Calculated properties

With r2SCAN with HSE06 band edges, we obtain for the point defect N_Ge in monoclinic magnesium germanium nitride (Cm) (site 2a at 0.5 0 0.51) an emission FWHM at room temperature for hole capture in charge state -1 of 0.56 eV.
Calculations on the point defect V_Zn in monoclinic ordered Mg0.25Zn0.75O (Cm) (site 2a at 0.5 0 0.49) with r2SCAN with HSE06 band edges (remark: further charges may be stable) yield an emission linewidth at room temperature for electron capture by the -1 charge state of 0.50 eV.